Calculated properties

polar orthorhombic Hf0.5Zr0.5O2 whose cation sites are 6.25% La and 6.25% Sc, with 3.12% of the O sites vacant to compensate (σ = 0, Hf14Zr14La2Sc2O62 SQS (one configuration), monodomain, direction 1 = longest axis, direction 3 = +P defined from the fluorite structure) was studied in HSE (remark: not checked against measurements; the polar phase is strongly distorted), where its stiffness matrix element C11 equals 295 GPa, its stiffness matrix element C22 equals 391 GPa, its stiffness matrix element C33 equals 390 GPa, its stiffness matrix element C23 equals 130 GPa, its stiffness matrix element C13 equals 99 GPa and its stiffness matrix element C12 equals 119 GPa. Within r2SCAN+rVV10 on rescaled PBEsol geometries, cleavage along a (0001) plane doped with Zr at Co sites in Co in #194 (zirconium sheet concentration 4.78/nm², equivalent to 1 in every 4 primitive planar cells, neutral supercell, split at an interlayer distance of 1.98 Å) (remark: not checked against measurements) is found to have a change in rigid work of separation per Zr atom relative to the pure crystal of -0.42 eV, a peak tensile stress in unrelaxed cleavage, approximated by the stress at PBEsol's peak-stress opening of 32.0 GPa and a relative change in cohesive strength vs. the pure crystal (estimated at the separation where the PBEsol traction peaks) of -13.0 %. Within B2GP-PLYP-D3(BJ)//ωB97X-D3(BJ), the gas-phase ion-pair formation e⁻ + InMe(AsH3) → In(AsH3)⁺ + CH3⁻ + e⁻ (remark: not checked against measurements) is found to have a 0 K thermochemical limit for the reaction of 7.45 eV. Within r²SCAN, interstitial O in non-crystalline In-Ga oxide of metal ratio In:Ga = 1:1 (where, in charge state 0, a peroxide bond joins an O lying 2.00 Å from Ga and 2.16 Å from In to an O lying 2.22, 2.34 and 2.53 Å from three In atoms) (remark: a learned potential made the glass; not checked against measurements, and a related check on crystals missed; a single hole may be bound too weakly; one site in one model) is found to have a (0/-1) defect level below the bottom of the conduction band of 0.30 eV, a (-1/-2) defect level below the bottom of the conduction band of 1.03 eV, a (0/-1) defect level above the top of the valence band of 1.44 eV and a (-1/-2) defect level above the top of the valence band of 0.71 eV. polar orthorhombic (Pca21) ZrO2 with Gd on 3.12% of the cation sites and Ta on 3.12% of the cation sites (stress-free, one quasi-random Zr30GdTaO64 cell, single domain, axis 1 the long one and 3 along the polarization as counted from fluorite) was studied in r²SCAN (remark: not checked against measurements), where its piezoelectric charge coefficient (d33) equals -2.0 pm/V, its piezoelectric charge coefficient (d31) equals -4.5 pm/V, its piezoelectric charge coefficient (d32) equals -2.8 pm/V, its piezoelectric charge coefficient (d15) equals -3.9 pm/V, its piezoelectric charge coefficient (d24) equals 9.0 pm/V and its substrate-clamped piezoelectric response d33,f along c equals -4.19 pm/V. Within optB88-vdW//r2SCAN+rVV10, the reaction O-[C3H9Si]* + Ru(EtCp)2 → O-Ru(EtCp)* + [C3H9Si]EtCp (Ru(EtCp)2 = bis(ethylcyclopentadienyl)ruthenium) at a full inhibitor layer of (dimethylamino)trimethylsilane (bound by SiMe3(NMe2) + H* → SiC3H9* + C2H7N; 2.5 per nm²), less one molecule per cell, on (101) surface of α-cristobalite SiO2 with 4.9 single Si-OH groups per nm² (1.63 nm² supercell) (remark: not checked against measurements; a higher saddle may lie on the way; from a constrained structure, not a true saddle) is found to have a saddle-point energy relative to the isolated reactants of 2.34 eV and a transition-state energy relative to the adsorbed state of 3.46 eV. The mean spectrum of 32 random O atoms in In2O3 in the amorphous phase (defects: none, broadening: 1 eV, energy calibration: ZnO peak (expt.)) was studied in r2SCAN with half a core hole (remark: not checked against measurements; a learned potential made the glass), where its oxygen K-edge photoabsorption cross section at peak 1 of 2 equals 1.06 Mb and its peak absorption cross section at the oxygen K edge (2nd peak out of 2) equals 0.88 Mb. the nitrogen-decorated oxygen vacancy close to the a-Al2O3/bixbyite-In2O3(001) interface (site in bixbyite In2O3, depth 2.4 Å, origin at interface 1) was studied in HISS (remark: one site in one model; not checked against measurements), where its nitrogen binding energy (positive when bound, relative to the free atom) for a charge-conserving reaction at q = +2 equals 1.23 eV, its nitrogen binding energy (positive when bound, relative to the free atom) for a charge-conserving reaction at q = +1 equals 2.41 eV, its nitrogen binding energy (positive when bound, relative to the free atom) for a charge-conserving reaction at q = 0 equals 4.00 eV, its binding energy relative to an isolated N atom (positive when bound) with the Fermi level at the valence band maximum of bixbyite In2O3 equals 3.31 eV, its BE w.r.t. free N atom (positive = bound, midgap E_F in bixbyite In2O3) equals 1.53 eV and its energy gain on capture of a neutral N atom from vacuum (Fermi level at the CBM of In2O3 in the bixbyite structure, positive if exothermic) equals 5.05 eV.